{"formula": "amorphous In-Zn oxide (In:Zn = 1:2)", "case": "Zn atom (bonded to 4 O; to 5 O without the defect; 2.42 Å from the defect) at an O vacancy (charge 0; the missing O was bonded to 3 In and 2 Zn; nearest metals Zn at 1.6 Å, In at 1.9 Å, In at 2.4 Å, Zn at 2.4 Å and In at 2.7 Å)", "xc": "LAK on r2SCAN geometries", "remark": "such values missed their lab check; a learned potential made the glass; includes a lasting rearrangement of the glass", "quadrupole coupling C_Q of ⁶⁷Zn [MHz]": 18.1}
{"formula": "baddeleyite-type HfO2", "case": "defect pair of hafnium-site calcium and oxygen-site fluorine, charge 0, spin 1/2, on the O site with 3 Hf at a mean 2.08 Å, about C1 symmetry, nucleus: Hf with 7 O at 1.98 to 2.30 Å, 2.12 Å from the atom with the most spin", "xc": "DD-PBE0 on HSE06 geometries", "remark": "this charge is never the stable one; the isotropic part lacks core polarization", "isotropic ¹⁷⁷Hf hyperfine coupling a [MHz]": -22.6, "axial ¹⁷⁷Hf hyperfine coupling b (A∥ = a + 2b) [MHz]": 1.82}
{"formula": "amorphous oxide with a metal composition of In:Ga:Zn = 1:3:2", "case": "O atom (bonded to 1 Ga and 3 Zn; 2.84 Å from the defect) at an O vacancy holding one H (charge +1; as H on metal; the missing O was bonded to 2 Ga and 2 Zn; nearest metals Zn at 1.7 Å, Ga at 1.9 Å, Ga at 2.3 Å, Zn at 2.4 Å and Ga at 3.4 Å)", "xc": "r²SCAN", "remark": "not checked against measurements; a learned potential made the glass; without the cell's charged background, about 0.2 eV higher per unit of positive charge; with the core hole its sign may differ", "initial-state O 1s binding-energy shift (relative to its element's mean in the defect-free film) [eV]": -0.30, "initial-state O 1s binding-energy shift (relative to the same atom without the defect) [eV]": 0.13}
{"formula": "Si3N4 (amorphous, surface NH2: 4.3 nm⁻², surface NH: 4.3 nm⁻²)", "case": "band of the wag of NH2 bonded to Si (the higher in wavenumber of 2 such; one mode per cell) at the reacting site after the step N-H* + SiMe3(NMe2) → N-SiMe3* + HNMe2, 1.2 nm² supercell", "xc": "GGA-PBEsol", "remark": "not checked against measurements; one small patch, and a learned potential made the glass; the product may have lower forms; rough, from few k-points", "infrared intensity (per cell, summed over both in-plane directions) [km/mol]": 110}